Simulation summary

At the MACE-MPA-0 (machine-learned potential) level, CoRu2Sc3 [P4/mmm] shows an elastic constant C44 of 45.29 GPa, a Poisson's ratio (Hill average) of 0.306, a longitudinal speed of sound in a polycrystal of 5.675 km/s, a transverse speed of sound in a polycrystal of 3.002 km/s and an elastic Debye temperature of 394.6 K.
At the SevenNet-0 (machine-learned potential) level, TiSc2As3 [I4/mmm] shows an elastic constant C44 of 24.00 GPa, a Poisson's ratio (Hill average) of 0.326, a longitudinal speed of sound in a polycrystal of 5.162 km/s, a transverse speed of sound in a polycrystal of 2.626 km/s and an elastic Debye temperature of 326.1 K.
At the PET-OMAD-S (machine-learned potential) level, Nb5Ru3 [P4/mmm] shows an elastic constant C44 of 61.14 GPa, a Poisson's ratio (Hill average) of 0.394, a longitudinal speed of sound in a polycrystal of 5.296 km/s, a transverse speed of sound in a polycrystal of 2.214 km/s and an elastic Debye temperature of 295.7 K.
At the optB88-vdW level, K2CsOCl [P4/mbm] shows an elastic constant C44 of 9.54 GPa, a highest zone-centre vibration of the computed cell of 282.0 cm⁻¹, a Poisson's ratio (Hill average) of 0.272, a longitudinal speed of sound in a polycrystal of 3.635 km/s, a transverse speed of sound in a polycrystal of 2.033 km/s and an elastic Debye temperature of 218.7 K.
At the PET-MAD-S 1.6 (machine-learned potential) level, CsGeBiBr6 [P312] shows an elastic constant C44 of 5.26 GPa and a Poisson's ratio (Hill average) of 0.372.
According to SevenNet-l3i5 (machine-learned potential), Pd4Ni [I4/m] has an elastic constant C44 of 87.83 GPa, a highest zone-centre vibration of the computed cell of 190.6 cm⁻¹, a Poisson's ratio (Hill average) of 0.372, a longitudinal speed of sound in a polycrystal of 4.736 km/s, a transverse speed of sound in a polycrystal of 2.138 km/s and an elastic Debye temperature of 293.4 K.
According to PET-OMat-S (machine-learned potential), SnAg2BeSe4 [I-4] has an elastic constant C44 of 22.36 GPa, a Poisson's ratio (Hill average) of 0.344, a longitudinal speed of sound in a polycrystal of 3.669 km/s, a transverse speed of sound in a polycrystal of 1.790 km/s and an elastic Debye temperature of 204.3 K.
At the PET-OMat-S (machine-learned potential) level, SrPd4Bi2 [P42/mnm] shows an elastic constant C44 of 29.35 GPa, a Poisson's ratio (Hill average) of 0.376, a longitudinal speed of sound in a polycrystal of 3.332 km/s, a transverse speed of sound in a polycrystal of 1.486 km/s and an elastic Debye temperature of 178.3 K.
At the PET-OMAD-S (machine-learned potential) level, SnGe2Si5 [P-42m] shows an elastic constant C44 of 52.80 GPa, a Poisson's ratio (Hill average) of 0.263, a Vickers hardness (empirical estimate) of 6.290 GPa, a longitudinal speed of sound in a polycrystal of 5.857 km/s, a transverse speed of sound in a polycrystal of 3.320 km/s and an elastic Debye temperature of 391.0 K.
At the MACE-MPA-0 (machine-learned potential) level, Cu7Ag [I4/mmm] shows an elastic constant C44 of 69.64 GPa, a Poisson's ratio (Hill average) of 0.342, a longitudinal speed of sound in a polycrystal of 4.511 km/s, a transverse speed of sound in a polycrystal of 2.211 km/s and an elastic Debye temperature of 316.0 K.
According to EAM (force field), Ag4Au5Pt [P4/mmm] has an elastic constant C44 of 48.19 GPa, a Poisson's ratio (Hill average) of 0.388, a longitudinal speed of sound in a polycrystal of 3.409 km/s, a transverse speed of sound in a polycrystal of 1.457 km/s and an elastic Debye temperature of 192.2 K.
According to HSE06, Ag3Cs3P2 [R-3m] has an elastic constant C44 of 8.38 GPa, a Poisson's ratio (Hill average) of 0.341, a longitudinal speed of sound in a polycrystal of 2.448 km/s, a transverse speed of sound in a polycrystal of 1.203 km/s and an elastic Debye temperature of 126.0 K.